{"compound": "gas-phase reaction Mg(OtBu)2 + NH3 → Mg(NH2)(OtBu) + tBuOH", "method": "transition-state theory on r²SCAN-D4//PBE0-D3(BJ)", "remark": "not checked against measurements; the saddle lies below the separated products; the reactants first form a complex; the barrier from the reactants' complex may be much higher", "log10 of the rate per molecule in s⁻¹ under 100 Pa of the co-reactant (200 °C)": 2.6, "log10 of the rate per molecule in s⁻¹ under 100 Pa of the co-reactant (300 °C)": 3.8, "log10 of the rate per molecule in s⁻¹ under 100 Pa of the co-reactant (400 °C)": 4.7}